{"formula": "bare NiSi(010), in the setting Pnma, whose b is the shortest axis", "case": "F atom (bonded to Mo, and to Ni of the surface) of intact adsorbed MoF6, coverage 0.89 per nm²", "xc": "RPBE ΔSCF on r2SCAN+rVV10 geometries", "remark": "its lab check passed, but had no case like this; the thin slab distorts; the surface is metastable, as it has a lower form; partly dissociated, with a bond stretched by over 18%; at best metastable, as a reacted form is lower", "F 1s binding energy (referenced to the Fermi level, calibrated to one measured line) [eV]": 684.29}
{"formula": "(0001)-oriented α-Al₂O₃ with its surface hydroxylated to 15.3 bridging OH per nm²", "case": "F atom (in F4HMoO; bonded to Mo; accepting an H bond from O; one of 3 alike) of the adsorbed product of the step O-MoF5* + H2O → O-MoF4(OH)* + HF (earlier: MoF6 binds at O-H and loses F as HF), coverage 0.73 per nm²", "xc": "HSE06 ΔSCF on r2SCAN+rVV10 geometries", "remark": "its lab check passed, but had no case like this; the product may have lower forms; less sure, as electrons probably drifted into a level that the hole pulls down", "F 1s core-level binding energy (CLBE, from the surface's pre-adsorption vacuum level, aligned to one measured peak) [eV]": 689.54}
{"formula": "(0001) face of ruthenium with 25% of its hcp hollows filled by oxygen in a 2×2 superstructure", "case": "F atom (in a molecule with no bond to the surface; bonded to Cl; F-Cl 1.70 Å) of intact adsorbed ClF3, coverage 0.99 per nm²", "xc": "RPBE ΔSCF on r2SCAN+rVV10 geometries", "remark": "its lab check passed, but had no case like this; partly dissociated, with a bond stretched by over 18%; at best metastable, as a reacted form is lower; a charge-transfer final state, so the main line may lie higher", "F 1s binding energy (referenced to the Fermi level, calibrated to one measured line) [eV]": 683.07}
{"formula": "bare m-HfO₂(1̄11) surface", "case": "F atom (in F5W; bonded to W; F-W 1.86 Å; one of 2 alike) of reacted WF6 (split into F5W (on Hf and O) and F (on Hf)), coverage 0.76 per nm²", "xc": "PBEsol ΔSCF on r2SCAN+rVV10 geometries", "remark": "its lab check passed, but had no case like this; other products may be lower", "F 1s core-level binding energy (CLBE, from the surface's pre-adsorption vacuum level, aligned to one measured peak) [eV]": 689.65}
{"formula": "amorphous Al₂O₃ on cubic bixbyite In₂O₃(001)", "case": "added F atom (bonded to 2 In at 2.10 to 2.38 Å with an angle of 100°; 0.3 Å into the bixbyite In2O3 from the interface) at an O vacancy with added 2 F (charge 0; 0.8 Å into the amorphous Al2O3 from the interface) in a stack", "xc": "r2SCAN ΔSCF on HSE06 geometries", "remark": "atoms' shifts narrowly missed their lab check; one small model of the interface; includes a wider rearrangement of the stack", "core-level F 1s binding energy (from the valence band maximum of bixbyite In2O3, calibrated to one measured line) [eV]": 682.12}
{"formula": "pristine NiAl(110)", "case": "F atom (bonded to Si, and to Al of the surface; one of 2 alike) of intact adsorbed SiF4, coverage 1.08 per nm²", "xc": "RPBE ΔSCF on r2SCAN+rVV10 geometries", "remark": "its lab check passed, but had no case like this; partly dissociated, with a bond stretched by over 18%", "F 1s binding energy (referenced to the Fermi level, calibrated to one measured line) [eV]": 684.98}
{"formula": "bare Ir(111)", "case": "F atom (bonded to Ir of the surface) of adsorbed atomic F, coverage 0.98 per nm²", "xc": "PBEsol ΔSCF on r2SCAN+rVV10 geometries", "remark": "its lab check passed, but had no case like this", "F 1s binding energy (referenced to the Fermi level, calibrated to one measured line) [eV]": 681.95}
{"formula": "dried non-crystalline SiO₂ with strained, surface-exposed Si and free OH at an areal density of 1.4 nm⁻²", "case": "F atom (in ClF; bonded to Cl) of reacted ClF3 (split into ClFO (with O from the slab, with no bond to the surface) and 2 × F (on Si)), coverage 0.69 per nm²", "xc": "PBEsol ΔSCF on r2SCAN+rVV10 geometries", "remark": "its lab check passed, but had no case like this; one small patch, and a learned potential made the glass; the surface is metastable, as it has a lower form; other products may be lower; less sure, as electrons probably drifted into a level that the hole pulls down", "F 1s core-level binding energy (CLBE, from the surface's pre-adsorption vacuum level, aligned to one measured peak) [eV]": 692.58}
{"formula": "clean amorphous InGaZnO₄", "case": "F atom (bonded to Si) of intact adsorbed SiF4, coverage 0.86 per nm²", "xc": "r2SCAN ΔSCF on r2SCAN+rVV10 geometries", "remark": "its lab check passed, but had no case like this; one small patch, and a learned potential made the glass", "F 1s core-level binding energy (CLBE, from the surface's pre-adsorption vacuum level, aligned to one measured peak) [eV]": 690.95}
{"formula": "Mo(110)-(2×1) with 0.5 ML of O in threefold hollow sites", "case": "F atom (bonded to C; one of 3 alike) of intact adsorbed CF3COOH, coverage 0.89 per nm²", "xc": "PBEsol ΔSCF on r2SCAN+rVV10 geometries", "remark": "its lab check passed, but had no case like this; at best metastable, as a reacted form is lower", "F 1s binding energy (referenced to the Fermi level, calibrated to one measured line) [eV]": 688.15}
{"formula": "pristine RuAl(110)", "case": "F atom (bonded to Al and Ru of the surface) of reacted SF4 (split into FS (on Ru), F (on Al) and 2 × F (on Al and Ru)), coverage 1.00 per nm²", "xc": "RPBE ΔSCF on r2SCAN+rVV10 geometries", "remark": "its lab check passed, but had no case like this; other products may be lower", "F 1s binding energy (referenced to the Fermi level, calibrated to one measured line) [eV]": 684.11}
{"formula": "pristine TiN(100)", "case": "F atom (in C4F6; bonded to C; F-C 1.35 Å; one of 2 alike) of reacted octafluorocyclobutane (split into C4F6 (on Ti) and 2 × F (on Ti)), coverage 0.86 per nm²", "xc": "PBEsol ΔSCF on r2SCAN+rVV10 geometries", "remark": "its lab check passed, but had no case like this; other products may be lower; a charge-transfer final state, so the main line may lie higher", "F 1s binding energy (referenced to the Fermi level, calibrated to one measured line) [eV]": 688.61}
{"formula": "Si(100)-(2×1) slab with one OH at the same end of every dimer in a row and one H at the opposite end", "case": "F atom (in F4S, which has no bond to the surface; bonded to S; one of 2 alike) of reacted SF6 (split into F4S (with no bond to the surface) and 2 × F (on Si)), coverage 0.85 per nm²", "xc": "HSE06 ΔSCF on r2SCAN+rVV10 geometries", "remark": "its lab check passed, but had no case like this; other products may be lower; less sure, as electrons probably drifted into a level that the hole pulls down", "F 1s core-level binding energy (CLBE, from the surface's pre-adsorption vacuum level, aligned to one measured peak) [eV]": 692.75}
{"formula": "gaseous fluoromethane (CH3F)", "case": "F atom (bonded to C), isolated molecule", "xc": "PBEsol ΔSCF on r2SCAN+rVV10 geometries", "F 1s CEBE (vs. vacuum, calibrated to one measured line) [eV]": 692.96, "F 1s core-level shift with respect to H-bound F in gaseous HF [eV]": -1.35}
{"formula": "bare (0001) β-Si₃N₄", "case": "F atom (bonded to Si of the surface) of reacted HF (split into F (on Si) and H (on N)), coverage 0.67 per nm²", "xc": "r2SCAN ΔSCF on r2SCAN+rVV10 geometries", "remark": "its lab check passed, but had no case like this; the surface is metastable, as it has a lower form; other products may be lower", "F 1s core-level binding energy (CLBE, from the surface's pre-adsorption vacuum level, aligned to one measured peak) [eV]": 691.62}
{"formula": "pristine rhodium (111) substrate", "case": "F atom (bonded to N; one of 3 alike) of intact adsorbed NF3, coverage 1.01 per nm²", "xc": "r2SCAN ΔSCF on r2SCAN+rVV10 geometries", "remark": "its lab check passed, but had no case like this; at best metastable, as a reacted form is lower", "F 1s binding energy (referenced to the Fermi level, calibrated to one measured line) [eV]": 685.54}
{"formula": "Si₀.₅Ge₀.₅(100)-(2×1) with the dangling bond of every dimer atom saturated by one H", "case": "F atom (bonded to Si of the surface) of reacted NF3 (split into F2N (on Ge) and F (on Si)), coverage 0.82 per nm²", "xc": "HSE06 ΔSCF on r2SCAN+rVV10 geometries", "remark": "one random arrangement of the alloy; other products may be lower", "F 1s core-level binding energy (CLBE, from the surface's pre-adsorption vacuum level, aligned to one measured peak) [eV]": 690.19}
{"formula": "bare C54-TiSi2(001)", "case": "F atom (bonded to Ti of the surface; one of 2 alike) of reacted F2 (split into 2 × F (on Ti)), coverage 0.64 per nm²", "xc": "r2SCAN ΔSCF on r2SCAN+rVV10 geometries", "remark": "its lab check passed, but had no case like this; the thin slab distorts; the surface is metastable, as it has a lower form; other products may be lower", "F 1s binding energy (referenced to the Fermi level, calibrated to one measured line) [eV]": 683.78}
{"formula": "hydroxylated monoclinic ZrO₂(1̄11) surface (4.5 bridging OH/nm²)", "case": "F atom (bonded to C; one of 6 alike) of intact adsorbed hexafluoroacetylacetone (enol), coverage 0.75 per nm²", "xc": "PBEsol ΔSCF on r2SCAN+rVV10 geometries", "remark": "its lab check passed, but had no case like this; at best metastable, as a reacted form is lower; a bond of the surface opens", "F 1s core-level binding energy (CLBE, from the surface's pre-adsorption vacuum level, aligned to one measured peak) [eV]": 692.76}
{"formula": "bare W(110)", "case": "F atom (bonded to 2 W of the surface; one of 2 alike) of reacted hexafluorobutadiene (split into 3 × F (on W) and C4F3 (on W)), coverage 0.88 per nm²", "xc": "r2SCAN ΔSCF on r2SCAN+rVV10 geometries", "remark": "its lab check passed, but had no case like this; other products may be lower", "F 1s binding energy (referenced to the Fermi level, calibrated to one measured line) [eV]": 684.13}
{"formula": "Si₀.₇₅Ge₀.₂₅(001)/SiO₂ heterostructure with the Si₀.₇₅Ge₀.₂₅ epitaxially strained to Si", "case": "added F atom (bonded to 1 Si at 1.59 Å; 5.9 Å into the amorphous SiO2 from the interface) at an O vacancy with added F (charge -1; 3.8 Å into the amorphous SiO2 from the interface) in a stack", "xc": "r2SCAN ΔSCF on HSE06 geometries", "remark": "atoms' shifts narrowly missed their lab check; one small model of the interface; the alloy is an ordered stand-in", "F 1s CEBE relative to Ev of Si₀.₇₅Ge₀.₂₅, calibrated using a single measured line [eV]": 686.46}